Calculated properties

| Formula | Symmetry | Case | Method | Remark | Result |
|---|---|---|---|---|---|
| YLuSc2O6 | P-3m1, no. 164 | - | PBEsol | - | me* 0.88 m_0 |
| GdLaO3 | P6_3/mmc, no. 194 | - | PBEsol | - | magnetic moment 1.40 μB/atom |
| Pd2CuSn | Fm-3m, no. 225 | - | LDA | without LO-TO splitting | highest phonon wavenumber at q = 0 (without LO–TO splitting) 187 cm-1 |
| Ga2AlB2As5 | Cm, no. 8 | biaxial ε∥ = -1%, (010) plane | vdW-DF-cx | - | calculated electronic band gap 0.48 eV |
| AuAlSnSe4 | C2, no. 5 | ordered, space group I-4 | LDA | - | average volume per atom 24.8 Å³/atom |
| CsUZrTe5 | Pmma, no. 51 | applied [001]–[010] shear of +2.25% | PBEsol+SOC | doubtful | magnetic moment 0.17 μB/atom |
| V2Ru | P-3m1 | - | SOGGA11 | - | heat of formation -0.25 eV atom⁻¹ |
| FeSi5 | I4/mcm | -2% biaxial strain in the (001) plane | CHGNet 0.3.0 (machine-learned potential) | - | average volume per atom 13.0 Å³/atom |